First-principles data

| crystal | symmetry | case | method | remark | result |
|---|---|---|---|---|---|
| TaSn3Se8 | - | sheet, +1% biaxial strain in its plane | DFT (r2SCAN) | - | E$_{vac}$ − E$_F$ 5.72 eV |
| NaReS4 | I41/amd | - | DFT-PBE | - | ΔE$_f$ -0.37 eV atom⁻¹ |
| ScGaN2 | R-3m | - | vdW-DF-cx | - | ΔE$_f$ -1.38 eV atom⁻¹ |
| trigonal ordered AlSe$_{0.5}$S$_{0.5}$ | P$\bar{3}$m1 | same cell size and shape as Ga$_2$SeS | DFT (LDA) | - | wavenumber of the lowest-lying optical phonon at the Brillouin zone centre (negative if imaginary) 28.17 cm^-1 |
| orthorhombic ordered Sr$_{0.5}$Ca$_{0.5}$VO$_3$ | Cmcm | - | PBE+U | - | magnetic moment per atom 0.00 μB per atom |
| LaPtCdCu | F-43m | - | SevenNet-l3i5 (machine-learned potential) | - | volume per atom 21.1 Å3/atom |
| Ge3Zr2TiO9 | Amm2 | - | r2SCAN+rVV10 | - | calculated VBM–CBM gap 2.70 eV |
| orthorhombic ordered Sn$_{0.5}$Si$_{0.5}$O$_2$ | Ima2 | - | DFT (r2SCAN) | - | unit cell dimension a 5.528 Å; unit cell dimension b 9.480 Å; c-axis length 10.79 Å; mass density 2.475 g cm⁻³; average nearest-neighbor distance ⟨d$_{NN}$⟩ 1.715 Å |
| orthorhombic HfSiO$_4$ | Cmmm | - | DFT-PBEsol | - | orientationally averaged effective hole mass (harmonic average) 1.645 mₑ |
| AlB2-type ThNi$_2$ | - | - | DFT-PBEsol | - | single-crystal elastic constant C44 20.00 GPa |
| trigonal TiPtSSe$_3$ | P3m1 | - | r2SCAN+D3(BJ) | - | mass density 6.660 g cm⁻³; average nearest-neighbor distance ⟨d$_{NN}$⟩ 2.490 Å; unit cell dimension a 3.605 Å; c-axis length 11.34 Å; avg. NN distance at the Ti site (6 neighbors) 2.515 Å |
| monoclinic VWSi$_4$ | C2/m | - | AM05 | doubtful: it includes the strain energy of another functional's geometry | ΔE$_f$ -0.55 eV atom⁻¹ |
| CsCl-type LiPb | - | - | PET-OMAD-S (machine-learned potential) | - | bulk modulus B$_0$ 34 GPa |
| kesterite Cu$_2$ZnGeTe$_4$ | - | -1.6% biaxial strain parallel to (001) | DFT-PBEsol | - | energy relative to the unstrained structure 3.082 meV per atom; ⟨σ$_∥$⟩ (tension positive) -1.173 GPa |
| orthorhombic Y$_3$TaO$_7$ | C222$_1$ | sheared by +3.38% between the [010] and [001] axes | hybrid DFT (HSE06) | - | calculated VBM–CBM gap 5.07 eV |
| rhombohedral ordered Ta$_{0.5}$Nb$_{0.5}$MnRu$_2$ | R$\bar{3}$m | - | MACE-MPA-0 (machine-learned potential) | without LO-TO splitting | maximum zone-center phonon frequency (no LO-TO splitting) 228 cm^-1 |